Simulation summary

At the DFT-r2SCAN level, Be replacing Zn (Be(Zn)) in Zn3MgSe4 (space group P-43m) (ordered alloy) shows a Bader charge of the Be atom (defect charge 0) of 1.64 e.

According to r2SCAN+rVV10, Be on Ga's site in zinc-blende GaSb (space group F-43m) has a Bader charge of the Be atom (defect charge -1) of 1.47 e.